Simulation summary

Task: estimate the PBEsol result for a neutral C vacancy (next to 1 Si and 3 Ti) in TiSi2NbC4 (P3m1) (32-atom cell).
Answer: density of states within about 0.4 eV of the Fermi level 0.303 states/eV per atom